Crystal	Space group	Functional	Remark	Net moment [μB/atom]
VCl3	R-3	r2SCAN	in its own antiferromagnetic order	0.0
Eu3Sb4S9	Pnma	r2SCANh	-	1.3